First-principles data

1. otherwise H-terminated 3C-SiC(001)-(2×1) surface, reaction CH3* + H* → CH4(g) (recombinative desorption) at the two atoms of one dimer (Si-CH3 and Si-H), 1.52 nm² cell: HSE06-D3(BJ)//r²SCAN+rVV10 (remark: r2SCAN+rVV10 missed its lab check on barriers; a higher saddle may lie on the way; other bonds change too) activation barrier 3.63 eV, reverse barrier (from the adsorbed products) 0.89 eV
2. amorphous InGaO_x (In/Ga = 1/5), Ga atom (bonded to 4 O; 3.64 Å from the defect) at an O vacancy holding one H (charge +1; as H on metal; the missing O was bonded to 3 Ga; nearest metals Ga at 1.8 Å, Ga at 1.9 Å, Ga at 2.2 Å, Ga at 3.6 Å and Ga at 3.8 Å): r²SCAN (remark: such values missed their lab check; a learned potential made the glass) quadrupole coupling C_Q of ⁷¹Ga -20.3 MHz, field-gradient asymmetry η 0.27
3. gaseous Mg(EtCp)(NH2), name: amido(ethylcyclopentadienyl)magnesium: binary-encounter-Bethe (BEB) theory on G0W0 levels//ωB97X-D3(BJ) (remark: not checked against measurements) electron energy at the peak of the ionization cross section 70 eV
4. wurtzite GaN, (P_N–Mg_Ga) defect complex, charge 0, spin 1/2, about C3v symmetry, nucleus: Mg with 3 N at 1.99 Å and 1 P at 2.49 Å, part of the defect, 2.49 Å from the atom with the most spin: PBEsol on HSE06 geometries quadrupole coupling eQVzz/h of ²⁵Mg 20.5 MHz, net spin on the atom (in its Voronoi cell) 0.045 electrons
5. Al substituting for Si at the coincidence interface of tetragonal MoSi2(110) with Ti(0001), one solute atom per 0.71 nm², matched at 4:9 surface cells, rotated by 0.1°, Ti strained by 2.8% and 2.5%: r²SCAN (remark: this method missed its lab check; an idealized interface, with no sites tried inside the Ti; a lower structure may exist; the conductor would break within itself first) Rice-Wang change in the work of separation per solute atom (negative if embrittling) (solute on the MoSi2 fracture surface) -0.51 eV, change in the work of separation per area (solute on the MoSi2 fracture surface) -0.12 J/m²
6. HfZrO4 (Pc, no. 7), (H_i–C_O) defect complex, on the O site with 2 Hf + 1 Zr neighbours at a mean 2.11 Å, net spin 1 μB at charge 0 and 0 μB at charge -1, in a metastable form at charge -1: HSE (remark: one charge is never the lowest (negative U); such values missed their lab check) relaxation energy (charge 0, from the geometry of charge -1) 1.11 eV, Huang Rhys factor (charge 0, from the geometry of charge -1) 27, effective phonon energy (charge 0, along the 0/-1 configuration coordinate) 34 meV, relaxation energy (charge -1, from the geometry of charge 0) 1.14 eV, Huang Rhys factor (charge -1, from the geometry of charge 0) 29, effective phonon energy (charge -1, along the 0/-1 configuration coordinate) 34 meV
7. α-quartz SiO2, (V_O–Mg_Si) defect complex, net spin 0 μB at charge +2 and 1 μB at charge +1, in a metastable form at charge +1: HISS (remark: it has rearranged away from the named sites; an unsure charge correction) mass-weighted displacement ΔQ between the charge states (+2/+1) 10.18 amu^½ Å, largest displacement of an atom between the charge states (+2/+1) 1.09 Å
8. MgO (Fm-3m), F on O's site next to Sc on Mg's site, charge 0, spin 1, about Cs symmetry, nucleus: O with 6 Mg at 2.10 to 2.14 Å, 3.59 Å from the atom with the most spin, mean of 2 alike: r²SCAN on HSE06 geometries (remark: the ground state is unsure; in a test radical the isotropic part was over 25% off the all-electron value) isotropic ¹⁷O hyperfine coupling a -19.2 MHz, axial ¹⁷O hyperfine coupling b (A∥ = a + 2b) -1.09 MHz
9. Ga2O3 in the amorphous state, Ga atom (bonded to 4 O; 3.39 Å from the defect) at interstitial H (charge +1; as a hydroxyl; nearest metals Ga at 2.4 Å, Ga at 2.7 Å, Ga at 3.1 Å, Ga at 3.3 Å and Ga at 3.3 Å): HSE06 on r²SCAN geometries (remark: such values missed their lab check; a learned potential made the glass) quadrupole coupling C_Q of ⁷¹Ga 18.3 MHz
10. diamond-cubic Ge, (F_i–V_Ge) defect complex, at the measured lattice, charge 0, spin 1/2, about Cs symmetry, nucleus: Ge with 4 Ge at 2.44 to 2.47 Å, 6.08 Å from the atom with the most spin, mean of 2 alike: HSE (remark: sensitive to the k-mesh) net spin on the atom (in its Voronoi cell) 0.016 electrons, net s spin on the atom (in its PAW sphere) 0.004 electrons, net p spin on the atom (in its PAW sphere) 0.006 electrons
11. bare, unpassivated (100) TiN, C atom (in C3H8N; bonded to 2 H, N and C) of the adsorbed product of the step Zr(NEtMe)4 → Zr(NEtMe)3* + NEtMe*, coverage 0.86 per nm²: r²SCAN on r²SCAN+rVV10 geometries (remark: the product may have lower forms; the hole is probably overscreened in this small cell) Bader charge of C (with the core hole, counting its charge) -0.70 e, adsorbate's gain of Bader electrons with the core hole (which overstates the charge transfer) 0.61
12. reaction HCl* → Cl* + H* on Ru/Si-terminated CsCl-type RuSi(110) precovered with 3.1 Cl per nm², 0.97 nm² cell: rev-vdW-DF2 (remark: this method missed its lab check on clean surfaces' barriers; any barrier to entering the layer is left out) energy of the transition state relative to the gas-phase reactant -0.19 eV
13. ZnSe (F-43m) with Cl on 6.25% of the Se sites (1.4×10²¹ cm⁻³), periodic array of neutral dopants, at the undoped r2SCAN lattice, no spin-orbit coupling: LAK on r²SCAN geometries (remark: not checked against measurements; the sampled k-points may miss some valleys) Fermi level above the conduction band edge (undoped host with as many electrons in jellium) 1.235 eV
14. amorphous InGaO_x (In/Ga = 1/2), O atom (bonded to 1 In and 2 Ga; 3.69 Å from the defect) at interstitial H (charge -1; as a hydroxyl; nearest metals In at 2.5 Å, In at 2.5 Å, In at 2.5 Å, Ga at 2.9 Å and Ga at 3.1 Å): r²SCAN (remark: such values missed their lab check; a learned potential made the glass; metals trap two of the electrons, and in HSE06 such forms are almost never as stable as charge +1; includes a lasting rearrangement of the glass; the sign means little, as η is near 1) quadrupole coupling C_Q of ¹⁷O -3.07 MHz, field-gradient asymmetry η 0.91
15. CoSi2 (Fm-3m, no. 225), Ga_Co center: PBEsol on r²SCAN geometries (remark: not checked against measurements) solution energy (against bulk Ga and bulk Co) 2.33 eV
16. AlH(N(CH3)3) adsorbed on Al-terminated D023-ZrAl3(110): rev-vdW-DF2 (remark: this method missed its lab check) formation energy (against Al(s), CH4(g), NH3(g) and H2(g)) 1.50 eV
17. cod adsorbed on Al/Cu-terminated θ-CuAl2(101), cod: 1,5-cyclooctadiene: rev-vdW-DF2 (remark: this method missed its lab check) adsorption energy (negative if bound) -0.66 eV, formation energy (against CH4(g) and H2(g)) 7.52 eV
18. polar orthorhombic (Pca21) Hf0.5Zr0.5O2 with Mg on 6.25% of the cation sites and W on 6.25% of the cation sites, stress-free, one quasi-random Hf14Zr14Mg2W2O64 cell: r²SCAN+rVV10 mean Bader charge of Mg 1.78 e, mean Bader charge of Hf 2.73 e, mean Bader charge of Zr 2.69 e, mean Bader charge of W 3.14 e, mean Bader charge of O -1.34 e
19. zinc-blende GaP (F-43m), vacancy of Ga next to interstitial H, charge 0, spin 1, about C3v symmetry, nucleus: Ga with 4 P at 2.36 Å, 4.6 Å from the atom with the most spin, mean of 3 alike: PBEsol on HSE06 geometries net spin on the atom (in its Voronoi cell) 0.000 electrons
20. N2 on hydroxylated monoclinic HfO2(001) with 7.6 bridging OH per nm², coverage 0.95 per nm², intact: HSE06-D3//r²SCAN+rVV10 (remark: not checked against measurements) adsorption energy (negative if bound) -0.21 eV
21. ZrO2 on Si(001) with an interfacial SiO2 layer, Si atom (bonded to 1 O at 1.70 Å and 2 Si at 2.42 to 2.43 Å; 0.0 Å from the defect's centre; 0.1 Å into the Si from the Si/SiO2 interface at the channel's lower face) at a Si dangling bond (backed by two Si and one O) (charge -1; 0.1 Å into the Si from the Si/SiO2 interface at the channel's lower face) in a stack: r²SCAN ΔSCF on HSE06 geometries (remark: atoms' shifts narrowly missed their lab check; one small model of the interface; the frozen core made Si's shifts 12% too large in test molecules) core-level Si 2p binding-energy shift (relative to the mean line inside the Si without the defect) -0.49 eV
22. tetragonal (P42/nmc) Hf0.5Zr0.5O2 with Sc on 3.12% of the cation sites and H on 1.56% of the anion sites, stress-free, one quasi-random Zr16Hf15ScO63H cell: r²SCAN+rVV10 (remark: not checked against measurements) mean optical permittivity 4.95
23. a-InGaZnO4 cooled at a rate of 270 × 10¹² K/s, Zn atom (bonded to 3 O; to 5 O without the defect; 2.27 Å from the defect) at an O vacancy with one H 4.0 Å away (charge +1; as H on metal; the missing O was bonded to 1 In and 2 Zn; the metals nearest to the vacant site are Zn at 1.8 Å, In at 2.2 Å, Zn at 2.3 Å, In at 2.8 Å and Ga at 3.1 Å): HSE06 on r²SCAN geometries (remark: such values missed their lab check; a learned potential made the glass; includes a lasting rearrangement of the glass) quadrupole coupling C_Q of ⁶⁷Zn 48.8 MHz
24. a-In–Ga–Zn–O with cation ratio In:Ga:Zn = 1:1:2, Zn atom (bonded to 4 O; 3.94 Å from the defect) at interstitial H (charge -1; as a hydroxyl; nearest metals Zn at 2.5 Å, Zn at 2.5 Å, Zn at 2.7 Å, Ga at 2.8 Å and In at 3.1 Å): HSE06 on r²SCAN geometries (remark: such values missed their lab check; a learned potential made the glass; it may ionize in a larger cell; metals trap two of the electrons, and in HSE06 such forms are almost never as stable as charge +1; includes a lasting rearrangement of the glass) quadrupole coupling C_Q of ⁶⁷Zn -20.4 MHz